First-principles data

Zn on Ga's site in free-standing monolayer GaS
functional: r2SCAN+rVV10
remark: not checked against measurements
formation energy when neutral (from hcp Zn and solid Ga): 1.01 eV

W-on-Se substitutional defect in suspended monolayer 2H-WSe₂ subjected to 4% equibiaxial tension
functional: rev-vdW-DF2
remark: not checked against measurements
formation energy when neutral (from bcc W and solid Se): 5.71 eV
formation energy when neutral (W-rich): 5.03 eV
formation energy when neutral (Se-rich): 7.06 eV